Simulation summary

Crystal & Symmetry & System & Functional & Remark & Result \\
\hline
Cu(111): cyclo[CH$_{2}$CH$_{2}$CH$_{2}$CH$_{2}$CH$_{2}$CH$_{2}$CHCH]* → cyclo[CH$_{2}$CH$_{2}$CH$_{2}$CHCH$_{2}$CH$_{2}$CHCH]* + H* & - & - & harmonic transition-state theory on RPBE//rev-vdW-DF2 & - & log10 of the reverse rate coefficient in s⁻¹ per surface site at 300 °C, for unit coverages of the reacting species 10.3; log10 of the reactive sticking coefficient at 300 °C -22.8 \\
interstitial H at the RuAl(110)/Ta-terminated WC-type TaN(0001) interface & - & one solute atom per 1.51 nm², matched at 6:10 surface cells, rotated by 24.7°, TaN strained by 1.6% and -0.5% & r2SCAN & this method missed its lab check; an idealized interface, with no sites tried inside the TaN; its electronic state is unsure; the host has moments that may be an artifact; the conductor would break within itself first & Rice-Wang change in work of separation per solute atom, solute on the TaN fracture surface (negative if embrittling) -1.40 eV; shift in the work of separation per unit interface area due to segregation, for cleavage leaving the solute on TaN -0.15 J/m² \\
pseudomorphic Nb overlayer on single-layer MoS$_{2}$ & - & 1 monolayer & r²SCAN+rVV10 & - & work function (WF) 4.43 eV; d$_{min}$(first layer–S_sub) 2.38 Å; q$_{Bader}$ per atom (first layer) 0.70 e; top-layer spin magnetic moment per atom (Hirshfeld, absolute value) 0.00 Bohr magnetons; first moment of the top layer's d-projected DOS relative to E$_{F}$ 0.41 eV \\
slab model of the tetragonal ZrO$_{2}$ (110) surface (P42/nmc, free-standing, 6 cation layers) & - & indexed on a 3.6 × 3.6 × 5.2 Å cell, in-plane lattice relaxed, with areas as cut, bare & HSE06 on r²SCAN+rVV10 geometries & this method missed its lab check; the k-mesh can miss a band edge & average bulk-referenced IP of the two surfaces 8.94 eV \\
slab model of the tetragonal HfO$_{2}$ (101) surface (P42/nmc, free-standing, 5 cation layers) & - & indexed on a 3.6 × 3.6 × 5.2 Å cell, with 1 NH3 taken up on each face per 45 Å² cell & one-shot HSE06 on r²SCAN+rVV10 orbitals and geometries & not checked against measurements; it may have no barrier to the lower form; sensitive to the arrangement of H; only metastable; the k-mesh can miss a band edge & χ (bulk CBM, two-surface average) 0.65 eV \\
CHCHCHCC adsorbed on the Si-terminated NbSi$_{2}$(10-12) surface & - & - & rev-vdW-DF2 & - & net atoms-in-molecules (AIM) charge of the adsorbate -3.39 e; adsorbate-induced work function change, one adsorbate per 1.53 nm² -0.27 eV; wavenumber of the stiffest harmonic adsorbate mode 2990 cm-1 \\
the Ti adatom on Si/Ti-terminated FeB-type TiSi(001) & - & ideal cut, lowest-energy termination & r²SCAN + transition-state theory with r²SCAN vibrations & this method missed its lab check on pure metals' adatoms; its lowest form is Ti on Si's site plus Si adatom; a lower path may exist; may include the magnetism of the slab's underside; uses lower magnetic states in which it wasn't relaxed; this ideal face wouldn't be stable in equilibrium & log10 of the in-plane defect diffusivity perpendicular to [010] in cm²/s at 300 °C -22.0; log10 of the surface-layer thickness–diffusivity product for mass transport (δD, cm^3 s^-1), 100 °C, across [010], at exact stoichiometry -60.7; log10 of the surface-layer thickness–diffusivity product for mass transport (δD, cm^3 s^-1), 300 °C, across [010], at exact stoichiometry -42.6; log10 of the surface-layer thickness–diffusivity product for mass transport (δD, cm^3 s^-1), 400 °C, across [010], at exact stoichiometry -37.5 \\
SiC (silicon carbide) & P6$_{3}$mc, No. 186 & substitutional B on the C site at the C-core vacancy-type Frank partial, 4H polytype, Burgers vector 1/4[0001], line along ⟨11-20⟩, fault plane (0001), lowest core structure found, one defect per 12.3 Å of line & r2SCAN & this method missed its lab check in Si & defect–dislocation binding energy at midgap E$_{F}$, q = 0 at the core and q = -1 in the bulk, positive for attraction 2.25 eV; defect–dislocation binding energy for q = 0, positive for attraction 3.20 eV; defect–dislocation binding energy for q = -1, positive for attraction 2.07 eV \\
bare Ru(0001) surface & - & pivalic acid adsorbed, 1.01 nm² cell, gas at 10 Pa & transition-state theory on rev-vdW-DF2//r²SCAN+rVV10 & this method missed its lab check on desorption & base-10 logarithm of the equilibrium fractional coverage of the intact adsorbate at 250 °C, without reactions -3.5 \\
inward diffusion of N at the Al(111) surface & - & 2.0 N atoms/nm², from its most stable site on the surface to that up to 2.15 Å deep & BEEF-vdW + harmonic transition-state theory on rescaled rev-vdW-DF2 geometries and vibrations & a lower route may have been missed & base-10 logarithm of the rate constant in s⁻¹ at 200 °C 0.4; base-10 logarithm of the rate constant in s⁻¹ at 300 °C 2.6; base-10 logarithm of the rate constant in s⁻¹ at 400 °C 4.2 \\
reaction NiCp2(g) + 3 SiH2I2(g) → NiSi2(s) + SiI2(g) + 5 C2H2(g) + 2 H2(g) + 2 HI(g) + 2 I(g) & - & - & r²SCAN+rVV10//rev-vdW-DF2 & this method missed its lab check, putting depositions too far uphill & ZPE-uncorrected reaction energy (electronic energies only) 15.63 eV; reaction free energy at 200 °C with each gas at 1 bar 9.75 eV; reaction free energy at 300 °C with each gas at 1 bar 8.65 eV; reaction free energy at 400 °C with each gas at 1 bar 7.53 eV \\
gas-phase dissociative ionization e⁻ + NbEtF4 → NbEtF3 + F⁺ + 2 e⁻ & - & - & r²SCAN-D4//ωB97X-D3(BJ) & not checked against measurements & minimum energy thermochemically required for the reaction at 0 K 23.09 eV \\